Task: estimate the optB88-vdW on rev-vdW-DF2 geometries result for an ordered monolayer of the thiol C7H8S (R-SH → RS* + ½ H2, R = benzyl) on bare Cu(100) surface (grafting density 5.26 molecules/nm², 2 per simulation cell) (remark: this kind of calculation missed its lab check; without the metal adatoms that real thiolates bind; such changes were mostly too negative; noisy by about 0.05 eV).
Answer: change in work function on coating -1.19 eV

Task: estimate the RPBE-D3//r2SCAN+rVV10 result for InMe3 adsorbed on GaN(10-10), with one OH on each top Ga and one H on each top N (coverage 1.01 per nm², reacted: split into InC2H7O (with OH from the surface, on O) and CH3 (on Ga), 1 In-C bond opened) (remark: not checked against measurements; other products may be lower).
Answer: reactive adsorption energy from the gas (negative if exothermic) -1.09 eV